| compound | space group | functional | result |
|---|---|---|---|
| tetragonal LaY₄Ag₅ | No. 123 | r²SCAN | atomic volume 24.6 Å³ per atom |
| KSnO(AsO4) | Pna21 | HSE | calculated minimum direct band gap 4.31 eV; calculated density 4.16 g/cc; energy above the convex hull of competing phases -17 meV/atom |
| cubic ordered ZnTe₀.₈₇₅Se₀.₁₂₅ | No. 216 | HSE06 with spin-orbit coupling where it matters, at 300 K | HSE06 hole DOS mass 0.74 m_e |
| monoclinic lithium metaplumbate | No. 15 | r²SCAN | calculated density 6.97 g/cc; energy above the convex hull of competing phases -36 meV/atom; cohesive energy E_c 4.00 eV atom⁻¹ |